Simulation summary

## Al(OH)F2 (Pnma)
GGA-PBE results
formation enthalpy: -2.7 eV atom⁻¹

## LuAuGe (P63mc)
r²SCAN results
formation enthalpy: -0.8 eV atom⁻¹

## Bi2LaO4Br (P4/mmm, #123)
r²SCAN results
formation enthalpy: -2.1 eV atom⁻¹

## Rh5Sr (P6/mmm, #191), non-spin-polarized
r²SCAN results
formation enthalpy: 0.0 eV atom⁻¹

## CaFe3O4 (P42/mmc)
GGA-PBE results
formation enthalpy: -1.5 eV atom⁻¹

## TaMnSr2O6 (I4/m, #87)
GGA-PBE results
formation enthalpy: -2.7 eV atom⁻¹

## BiPtLiNa (F-43m, #216)
r²SCAN results
formation enthalpy: -0.4 eV atom⁻¹

## IrLa2Si3 (P6/mmm, #191)
r²SCAN results
formation enthalpy: -1.0 eV atom⁻¹

## SrNaSb (Pnma, #62)
r²SCAN results
formation enthalpy: -1.0 eV atom⁻¹

## CdSc(CO3)2 (R-3)
r²SCAN results
formation enthalpy: -1.9 eV atom⁻¹

## AlBeBC2 (P2/m, #10)
r²SCAN results
formation enthalpy: -0.1 eV atom⁻¹

## AgCsCl2 (I-4m2, #119)
r²SCAN results
formation enthalpy: -1.4 eV atom⁻¹

## GaAgTl2F6 (Fm-3m, #225)
r2SCAN+rVV10 results
formation enthalpy: -2.2 eV atom⁻¹

## Eu3NaN (P63/mmc, #194)
r²SCAN results
formation enthalpy: -0.5 eV atom⁻¹

## Bi3O3SF (I4mm, #107)
r2SCAN+rVV10 results
formation enthalpy: -1.4 eV atom⁻¹

## PdSb2F12 (R-3, #148)
r2SCAN+rVV10 results
formation enthalpy: -2.3 eV atom⁻¹